First-principles data

According to rev-vdW-DF2, CH2CHCCH adsorbed on Rh(211) has a ΔE_ZPE upon adsorption of 0.03 eV, a total net Bader charge summed over the adsorbate atoms of -0.42 e, a work-function difference between the surface with and without the adsorbate, one adsorbate per 1.07 nm² of -0.44 eV and an upper end of the adsorbate's harmonic vibrational spectrum of 3016 1/cm.

According to r2SCAN+rVV10, 4-methylamino-3-penten-2-one adsorbed on hydroxylated α-Al2O3(0001), with 15.3 bridging OH per nm² (molecularly adsorbed at 0.73 per nm²) has a surface deformation energy of 0.06 eV, an adsorbate contribution to the deformation energy of 0.04 eV, an adsorbate-slab interaction energy, excluding deformation energies of -1.09 eV and a dispersion component of the adsorption energy from the nonlocal correlation functional of -0.48 eV.

At the harmonic transition-state theory on rev-vdW-DF2 level, the surface dissociation step H₂(ad) → 2 H(ad) on molybdenum(110) with a pre-existing fluorine coverage of 7.1 atoms per nm² (periodic surface cell of 1.12 square nanometres) (remark: this method missed its lab check on clean surfaces' barriers; the saddle has no imaginary mode on a rigid slab; the saddle is mainly another motion than the bond's breaking) shows a base-10 logarithm of the per-site reverse rate constant in s⁻¹ at 300 °C and unit coverages of 5.6 and a log10 of the reactive sticking probability at 300 °C, assuming no blocking by the layer of -2.1.

At the transition-state theory on r2SCAN+rVV10 level, MoO2Cl2 adsorbed on a full inhibitor layer of pyrrole (bound by pyrrole → C4H4N* + ½ H2; 3.9 per nm²) on bare TiN(100) (1.78 nm² cell) (remark: not checked against measurements; the inhibitors move aside, over an unknown barrier; with estimated vibrations) shows an Arrhenius E_des for intact molecular desorption at 400 °C of 2.33 eV, a log10 of the pre-exponential for desorption of the adsorbed molecule without reaction, in s⁻¹, at 400 °C of 19.1, a log10(k_des/s⁻¹) for molecular desorption at 250 °C of -3.4, a log10(k_des/s⁻¹) for molecular desorption at 400 °C of 1.7 and a log10(k_des/s⁻¹) for molecular desorption at 550 °C of 4.8.

At the ωB97M-V/SMD//B3LYP-D4 level, the third transition state in the aqueous cleavage of the Si-N bond of Si(OPO(OH)2)(OH)2-NHSiH3 (a cluster model of nitride in phosphoric acid) by HF2⁻ (3 further explicit waters, etchant at 1 mol/L, associative path; at this point: Si-N breaks) shows a Wiberg bond order between the central Si and the leaving N of 0.16, an IAO charge on the central Si atom of 1.96 e and an IAO-derived partial atomic charge on the N being displaced of -1.00 e.

According to rev-vdW-DF2, the band of the wag of CH2 bonded to C and N (mixed with the umbrella of CH3 bonded to C; 3 modes per cell) at the reacting site after the step Ge-H* + Hf(NEtMe)4 → Ge-Hf(NEtMe)3* + HNEtMe on H-passivated Ge(100)-2×1 surface made up of H–Ge–Ge–H dimers (slab model with a cell area of 1.3 nm²) (remark: the product may have lower forms) has an intensity-weighted average harmonic wavenumber of 1336 1/cm.

At the r2SCAN meta-GGA level, a free-standing 0.75 nm thick (110) film of CoSi₂ [Fm3̄m, No. 225] (slab of 4 atomic layers, ordered Cl adlayer (5 atoms/nm²) on the top surface, 300 K, transport along [11̄0]) (remark: not checked against measurements) shows a width-normalized ballistic conductance at ΔEF = -0.2 eV of 5.10 G₀/nm, a width-normalized ballistic conductance at ΔEF = -0.1 eV of 5.20 G₀/nm, a width-normalized ballistic conductance at ΔEF = +0.1 eV of 5.22 G₀/nm and a width-normalized ballistic conductance at ΔEF = +0.2 eV of 4.88 G₀/nm.

At the ωB97M-V//ωB97X-D3(BJ) level, gaseous CoBr (name: cobalt monobromide) (remark: a ground state's spin is unsure) shows an E(anion, optimized) − E(anion, neutral geometry) of -0.09 eV.

According to PBEsol on HSE06 geometries, Si on N's site in wurtzite AlN [P63mc] (charge 0, spin 1/2, about C1 symmetry, nucleus: Al with 3 N at 1.87 to 1.88 Å and 1 Si at 2.22 Å, 2.22 Å from the atom with the most spin) has a ²⁷Al nuclear quadrupole coupling constant (NQCC) of -2.27 MHz and a N↑ − N↓ in the atom's Voronoi cell of 0.013 electrons.

At the r2SCAN meta-GGA level, indium and tantalum co-doped HfO₂, monoclinic P21/c polymorph, 6.25% and 6.25% of cation sites respectively (zero stress, one Hf₂₈In₂Ta₂O₆₄ special quasirandom structure (SQS)) (remark: not checked against measurements) shows a mean optical dielectric constant of 4.60.

At the transition-state theory on optB88-vdW//r2SCAN+rVV10 level, the reaction O-H* + MoOF4 → O-MoOF3* + HF on OH-terminated amorphous HfO₂ (6.7 OH nm⁻²) (1.19 nm² slab cell, gas phase at 10 Pa) (remark: r2SCAN+rVV10 missed its lab check on sticking probabilities; one patch of a glass that a learned potential made; the products lie above the transition state; the saddle covers only part of the step) shows a log10 of the reactive sticking probability at 250 °C of 0.0.

According to r2SCAN meta-GGA, Ru on Hf's site at the coherent twin boundary through the cations on (111) in HfN [Fm3̄m, No. 225] has a Q_Bader(Ru), site nearest the fault plane of 0.22 e, a shortest interatomic distance from Ru at the site adjacent to the fault plane (closest site) of 2.188 Å, a ruthenium Bader net charge away from the fault (bulk-like site) of -0.09 e, a dNN(Ru) far from the fault of 2.048 Å and a ΔV_rel at a site remote from the fault plane of 4.2 Å³.

At the ωB97M-V//ωB97X-D3(BJ) level, the gas-phase dissociation WH2F2 → WHF2 + H (remark: not checked against measurements; a ground state's spin is unsure) shows an energy required to break the bond at T = 0 K of 3.01 eV.

At the r2SCAN ΔSCF on r2SCAN+rVV10 geometries level, a Hf atom (in C6H18HfN3OZn; bonded to O and 3 N) of the adsorbed product of the step Zn-O-H* + Hf(NMe2)4 → Zn-O-Hf(NMe2)3* + HNMe2 (earlier: ZnMe2 binds at O-H and loses Me as CH4, then H2O replaces the grafted group's Me with OH, releasing CH4) on SiO₂(101) (α-cristobalite, single SiOH: 4.9 nm⁻²) (adsorption density 0.61 nm⁻²) (remark: not checked against measurements; the product may have lower forms; less sure for a transition metal in a compound) shows a Hf 4f7/2 CLS (reference: Hf bonded to 4 N in gas-phase TDMAHf) of 0.86 eV, an initial-state part of the Hf 4f7/2 shift (relative to Hf bonded to 4 N in gaseous Hf(NMe2)4) of 1.21 eV and a final-state (screening) part of the Hf 4f7/2 shift (relative to Hf bonded to 4 N in gaseous Hf(NMe2)4) of -0.35 eV.

At the RPBE//rev-vdW-DF2 level, CH₃CN(ads) → CH₃C(ads) + N(ads) on the Ir(111) surface shows an activation energy from the adsorbed reactant of 0.96 eV and an apparent activation barrier, referenced to the gas-phase reactant of 0.57 eV.

At the HSE06 on r2SCAN geometries level, an O atom (bonded to 1 In, 1 Ga and 1 Zn; to 1 In, 1 Ga and 2 Zn without the defect; 1.90 Å from the defect) at an O vacancy (charge +2; the missing O was bonded to 1 In, 2 Ga and 1 Zn; nearest metals In at 2.4 Å, Ga at 2.5 Å, Zn at 2.5 Å, Ga at 2.7 Å and Ga at 3.3 Å) in underdense amorphous InGaZnO₄ of density 5.53 g/cm³ (remark: such values missed their lab check; a learned potential made the glass) shows a C_Q(¹⁷O) of 4.84 MHz.

At the PW6B95-D3(BJ)//ωB97X-D3(BJ) (ωB97X-V for some structures) level, the reactant complex of the gas-phase oxidative addition Ru(PhEt) + H2O → RuH(PhEt)(OH) (triplet; PhEt: ethylbenzene) (remark: not checked against measurements) shows an enthalpy minus the summed enthalpies of the isolated reactants, all at 298 K of -44.3 kJ/mol.

At the r2SCAN+rVV10 level, H2 adsorbed on a full inhibitor layer of acetic acid (bound by AcOH + OH* → C2H3O2* + H2O; 3.9 per nm²) on OH-terminated amorphous Ta₂O₅ (4.7 OH nm⁻²) (1.27 nm² periodic slab model) (remark: one patch of a glass that a learned potential made; the reference surface relaxed to a lower form; the slab has a lower form) shows a shortest adsorbate–surface H–O distance (H of the adsorbate, O of the surface) of 2.62 Å and a net Bader charge of the adsorbed molecule of 0.00 e.

At the PBE0-D3(BJ)//ωB97X-D3(BJ) level, the gas-phase ion-pair formation e⁻ + ZnHPh → ZnPh⁺ + H⁻ + e⁻ (remark: not checked against measurements) shows a thermodynamic threshold (T = 0 K) of 9.73 eV.

At the harmonic transition-state theory on optB88-vdW//rev-vdW-DF2 level, the reaction HI* → H* + I* on Al-terminated θ-CuAl2(001) precovered with 13.7 O per nm² (periodic surface cell of 1.46 square nanometres) (remark: the same calculation in rev-vdW-DF2 missed its lab check on clean surfaces' barriers; the surface itself rearranges; the layer rearranges into a lower form than its reference; an adsorbed state may be short-lived; the layer has a lower arrangement that the search missed; the barrier may be far too high, as the path may not begin at the reactant's lowest pose; the saddle has no imaginary mode on a rigid slab; counts from the reactant's rearranged layer; the top may be too high, as its layer is in a higher form than the reactant's; may include a further rebuilding of the surface; the saddle is mainly another motion than the bond's breaking; the reactant is unbound in this method, so this means little) shows a decadic logarithm of the forward rate coefficient in s⁻¹ at 200 °C of 1.0, a decadic logarithm of the forward rate coefficient in s⁻¹ at 300 °C of 2.9 and a decadic logarithm of the forward rate coefficient in s⁻¹ at 400 °C of 4.3.

According to HSE06 hybrid DFT, N on the Si site in β-Si₃N₄ (total magnetization (μB): 1 for q = -4, 0 for q = -5) (remark: one charge is never the lowest (negative U); the same atoms are lower as another defect; an unsure charge correction) has a ΔQ (-4/-5) of 3.50 amu^½ Å and a maximum atomic displacement between charge states -4 and -5 of 0.59 Å.

According to r2SCAN on r2SCAN+rVV10 geometries, an N atom (bonded to 2 C and Si) of intact adsorbed SiH3(NiPr2) on uncovered (0001) face of ruthenium (adsorption density 0.99 nm⁻²) (remark: at best metastable, as a reacted form is lower) has a Bader charge on N in the ground state of -1.53 e, a net Bader charge of the core-ionized nitrogen atom, core-hole charge included of -1.35 e and a number of electrons gained by the adsorbate on core-hole formation from Bader analysis, which overestimates the charge transfer of 0.41.

At the r2SCAN+rVV10 level, a single Cu adatom on a 1.5% biaxially stretched Cu(100) surface (remark: not checked against measurements) shows a minimum activation energy for surface diffusion by hopping of 0.658 eV and an adatom–substrate atom exchange barrier of 0.759 eV.

According to r2SCAN meta-GGA, a Ga atom (neighbours O at 1.89, 1.89, 1.93 and 1.97 Å; H at 1.65 Å; nearest metal Ga at 3.00 Å; 1.65 Å from the defect) at interstitial H (charge -1; as H on metal; nearest metals Ga at 1.7 Å, Ga at 2.2 Å, In at 2.3 Å, In at 2.9 Å and Ga at 3.1 Å) in amorphous In-Ga oxide (In:Ga = 1:1) (remark: not checked against measurements; a learned potential made the glass; usually not the lowest form at this charge; includes a lasting rearrangement of the glass; without the cell's charged background, about 0.2 eV higher per unit of positive charge; with the core hole its sign may differ) has an initial-state ΔBE(Ga 1s) vs. the Ga mean in the defect-free film of -0.41 eV and a Ga 1s BE shift (initial state only, same atom, defective minus pristine) of -0.33 eV.